Computed values

- CO adsorbed on Si(111), with one CH3 on each top Si atom, coverage 0.87 per nm², intact: HSE06-D3//r²SCAN+rVV10 (remark: not checked against measurements) energy of adsorption, negative when adsorption is favorable -0.10 eV
- iridium (space group Fm-3m, No. 225), free-standing (111) nanofilm (thickness 0.44 nm), 2-atomic-layer-thick film: PBEsol on rescaled r²SCAN geometries (remark: this method missed its lab check on elements' work functions) WF 5.54 eV
- low-density amorphous InGaZnO4 (4.75 g/cm³) containing one interstitial N2 molecule, site adjoining a void, optimized at q = 0 to molecular N2, one N with no M–N bond, the other with a 2.30 Å bond to Zn, εF at the CBM, chemical potential from N2 gas: DD-PBE0 (remark: a learned potential made the glass; not checked against measurements; without dispersion; one site in one model) formation energy at charge 0 -0.15 eV
- trimethyl(pyrrolidino)silane adsorbed on diamond(100)-(2×1), with one H on each dimer atom, molecular adsorption, coverage 0.99 nm⁻²: r²SCAN+rVV10 distortion energy of the surface on adsorption 0.00 eV, distortion energy of the adsorbate, E_dist,ads 0.03 eV, interaction energy of adsorbate and substrate frozen in their adsorbed geometries -0.64 eV, non-local van der Waals contribution to the adsorption energy -0.52 eV